ordered Hg₀.₄Zn₀.₆S₀.₄Se₀.₆ [R3m] by r²SCAN (remark: doubtful: the gap is so narrow that the bands may be inverted) -> mean electron effective mass 0.06 m_e
ordered Mg₀.₅Hg₀.₅S [Cm] by GLLB-SC -> mean electron effective mass 0.21 m_e
Al₄In₂Se₃S₃ [Cm] by LDA -> mean electron effective mass 0.34 m_e
ordered Cd₀.₂Zn₀.₈Se₀.₈Te₀.₂ [Imm2] by r²SCAN -> mean electron effective mass 0.11 m_e
Be₂Si₂BiSb₃ [C2] by PBEsol (remark: doubtful: the gap is so narrow that the bands may be inverted) -> mean electron effective mass 0.30 m_e
Sb₃AsN₄O₄ [P1] by LDA -> mean electron effective mass 0.46 m_e
Ga₅As₃Se₃ [Pmm2] by PBEsol -> mean electron effective mass 0.07 m_e
ordered Ba₀.₂₅Sr₀.₇₅LiSb [C2/m] by PBEsol (remark: doubtful) -> mean electron effective mass 0.35 m_e